DFT results

r2SCAN gives RhBeB in Pmn21 a ΔEf of -0.3 eV atom⁻¹.

r²SCAN+U gives Li4Ni3FeO8 in P-1 a ΔEf of -1.6 eV atom⁻¹.